Simulation summary

1. Sc2O3 in P-3m1, (0001) surface, 16.6 Å film: MACE-MPA-0 (machine-learned potential) surface energy per unit area 0.5 J/m2
2. HfZrTiSe6 in P3m1: r2SCAN meta-GGA average DOS within approximately ±0.4 eV of the Fermi level 0.142 states/eV per atom
3. In₂Ga₅P₇ in Imm2, neutral In vacancy, supercell of 28 atoms: GGA-PBEsol calculated E_LUMO − E_HOMO 0.000 eV
4. monoclinic copper difluoride, (001) surface plane, 4.7 Å thick film: RPBE (remark: doubtful: it includes the strain energy of another functional's geometry) surface energy per unit area 0.4 J/m2
5. MgSiTe₃ in R3m, 2D sheet, 1-layer slab: r2SCAN meta-GGA average DOS within approximately ±0.2 eV of the Fermi level 0.400 states/eV per atom
6. lithium-intercalated graphite (LiC₆), neutral interstitial N atom, supercell of 42 atoms: GGA-PBE (remark: doubtful) average DOS within approximately ±0.4 eV of the Fermi level 0.176 states/eV per atom
7. ordered Mo₀.₂₅W₀.₇₅S₂, 2D sheet: GGA-PBE (remark: doubtful: it includes the strain energy of another functional's geometry) enthalpy of mixing from the two-dimensional end members MoS₂ and WS₂ of the same structure type -1.786 meV atom⁻¹
8. CdZnSn₂O₆ in R3, Sb replacing Sn (site 1 of 2), on 1 of 8 sublattice sites: rev-vdW-DF2 (remark: doubtful: it includes the strain energy of another functional's geometry) energy of substitution 1.4 eV
9. HfTi₅N₆ in C2/m, neutral interstitial H atom, 24-atom supercell, referenced to the pure elements: GGA-PBEsol E_form 2.0 eV
10. BaSr₂Ti₃O₉ in P4/mmm, neutral interstitial O, supercell of 30 atoms: PBEsol+U total spin magnetic moment of the cell 2 μB
11. Sr₂Ca₂InBi in Pmm2: PBE+SOC average DOS within approximately ±0.4 eV of the Fermi level 0.648 states/eV per atom
12. NbRu3 in P4/mmm, Cu substituting for Ru (site 2 of 2), under -1.6% of biaxial strain in the (001) plane, 8.33% Cu: GGA-PBEsol average DOS within approximately ±0.4 eV of the Fermi level 0.945 states/eV per atom
13. Cu₂Al₃, (010) thin film, roughly 9 Å in thickness, a {331} face of the cubic parent, outermost aluminum substituted with magnesium: GGA-PBEsol average distance from each atom to its closest neighbor 2.544 Å, thickness t measured between outermost atomic centres 8.446 Å, substituent–host nearest-neighbor distance in the film 2.669 Å
14. Cs₃RbAu₇Sn₂ in R3m: PBE+D3(BJ) average DOS within approximately ±0.4 eV of the Fermi level 0.257 states/eV per atom
15. ordered Ga₀.₅Al₀.₅N in Cm, (010) surface plane, 6.3 Å thick film: GGA-PBEsol electron affinity (EA) 3.6 eV
16. α-PbF2 in Pnma, (010) surface, 5.8 Å film: GGA-PBEsol ionization energy 6.2 eV
17. MgPbSSe in R3m, (112̄0) surface plane, 4.0 Å thick film: DFT-LDA electron affinity (EA) 3.3 eV
18. TiGeSi in F222: r2SCAN meta-GGA cell parameter a 4.902 Å, unit-cell parameter b 8.434 Å, c lattice constant 8.641 Å, crystal density 5.525 g/cm3, average distance from each atom to its closest neighbor 2.578 Å, mean Ti–neighbor distance (10 nearest neighbors) 2.727 Å
19. ordered Na₀.₇₅Li₀.₂₅F in Pm3̄m: GGA-PBEsol cell volume per atom 12 Å3/atom
20. Sc₃In₄GaBAl₃N₁₂ in P3, neutral interstitial Li atom, 24-atom supercell, referenced to the pure elements: GGA-PBEsol E_form 0.9 eV
21. polar orthorhombic zirconium oxide, (100) surface plane, 10.5 Å thick film: DFT-LDA ionization energy 7.7 eV
22. Hg3Zn2SeTe4 in Cm: GGA-PBEsol cell volume per atom 32 Å3/atom
23. TiTaAgAl3 in Amm2, (010) surface, 6.0 Å film: GGA-PBE average DOS within approximately ±0.2 eV of the Fermi level 0.623 states/eV per atom
24. Ni₂GaAs in Pmn2₁: DFT-LDA (remark: doubtful) density of states at the Fermi energy 0.408 states/eV per atom
25. CeCo₂Si₂ in I4/mmm: GGA-PBE average DOS within approximately ±0.4 eV of the Fermi level 1.226 states/eV per atom
26. BN (boron nitride), neutral B vacancy in a sheet, supercell of 32 atoms: r2SCAN meta-GGA thickness t measured between outermost atomic centres 0.000 Å, average outward breathing displacement of the defect's nearest neighbours 0.070 Å, maximum host-atom displacement 0.070 Å
27. In (indium metal) in Im3̄m, (001) surface plane, 5.6 Å thick film: GGA-PBEsol average distance from each atom to its closest neighbor 3.199 Å, separation of the film's two opposite outermost atomic planes 3.635 Å, separation of the closest pair of atoms 3.199 Å
28. ordered Sb₂Se₁.₅Te₁.₅ in Pm: PBE+D3(BJ) calculated minimum vertical band gap 0.491 eV
29. chalcopyrite MgSnP₂, (110) surface plane, 6.3 Å thick film: revTPSS calculated minimum vertical band gap 0.749 eV
30. Ni (nickel), (110) surface plane, 7.3 Å thick film: DFT-LDA WF 4.4 eV [expt.: work function = 5.04 eV (fcc, single crystal, (110) face, photoemission)]
31. LiGeSi in R3m, (112̄0) surface plane, 7.7 Å thick film: r2SCAN+D3(BJ)-ATM (remark: doubtful: it includes the strain energy of another functional's geometry) surface energy per unit area 0.9 J/m2
32. PtCu₂ in Immm: MACE-MPA-0 (machine-learned potential) cell volume per atom 13 Å3/atom